DFT results

Q: What does DD-PBE0 on HSE06 geometries give for nickel on a lattice site in diamond cubic Si (No. 227) (charge +1, spin 1/2, about C3v symmetry, nucleus: Si with 4 Si at 2.35 to 2.36 Å, 5.87 Å from the atom with the most spin, mean of 3 alike) (remark: sensitive to the k-mesh)?
A: The net unpaired spin inside the atomic Voronoi polyhedron is 0.027 electrons.

Q: What does DFT-PBEsol give for boron interstitial at a screw dislocation with Burgers vector b = 1/2⟨111⟩ in W (No. 229) (b = 1/2⟨111⟩, line direction ⟨111⟩, defect spacing of 8.2 Å along the line) (remark: the same calculation in r2SCAN missed its lab check)?
A: The defect–dislocation binding energy, positive for attraction is 2.15 eV.

Task: estimate the transition-state theory on optB88-vdW//r2SCAN+rVV10 result for MoCl5 adsorbed on a full inhibitor layer of butyl(dimethylamino)dimethylsilane (bound by SiMe2(nBu)(NMe2) → SiC8H20N* + ½ H2; 2.0 per nm²) on clean molybdenum (110) surface (supercell area of 1.54 nm²) (remark: not checked against measurements; the adsorbed precursor is ionized, so this holds only at about one per cell; with estimated vibrations).
Answer: Arrhenius E_des for intact molecular desorption at 400 °C 2.15 eV, log10 of the rate coefficient for molecular desorption in s⁻¹ at 250 °C -3.9, log10 of the rate coefficient for molecular desorption in s⁻¹ at 400 °C 0.7 and log10 of the rate coefficient for molecular desorption in s⁻¹ at 550 °C 3.6

Task: estimate the r2SCAN+rVV10 result for an isolated slab with 8 metal-atom layers built from bulk ferroelectric Pca21 ZrO₂ in the (010) orientation (polar axis along c, 2 H₂O adsorbed on each surface per 27 Å² cell) (remark: not checked against measurements; sensitive to the arrangement of H).
Answer: magnitude of the vacuum-level offset between the two faces 0.00 eV and ionization potential change ΔI compared with the bare slab (bulk valence band top to vacuum level, both faces averaged) -0.41 eV

Q: What does RPBE on r2SCAN geometries give for slip by 1/2[1-11] on (110) in CuPd (Pm-3m) (remark: not checked against measurements)?
A: The unstable stacking fault energy γ_usf with in-plane relaxation also allowed is 379 mJ/m².

Q: What does HSE06 on r2SCAN geometries give for an O atom (bonded to 2 In and 3 Zn at 2.09 to 2.37 Å) in amorphous In-Zn-O with In:Zn = 2:1 (no defects, quench #1) (remark: such values missed their lab check; a learned potential made the glass)?
A: The ¹⁷O QCC (C_Q) is -1.34 MHz.

Task: estimate the rev-vdW-DF2 result for SiClF₃(ads) → SiF₃(ads) + Cl(ads) on CoSi(100) with mixed Co/Si termination (remark: this method missed its lab check; DFT didn't follow the whole path).
Answer: barrier height from the adsorbed reactant to the transition state 0.41 eV and transition-state level on the energy profile, with the gas-phase reactant as zero -0.01 eV

Task: estimate the HSE06 on r2SCAN+rVV10 geometries result for Ti in place of Al at the 180° domain wall on (21-30) in wurtzite AlN (an IDB* with a kink every 2½ cells, whose step moves those kinks, charge +1, one defect per 82 Å² of wall) (remark: not checked against measurements; uncorrected for its images' field, which can attract the wall).
Answer: domain-wall binding energy of the defect (positive = bound) 0.084 eV and magnitude of ΔE between the domains on either side of the wall 0.001 eV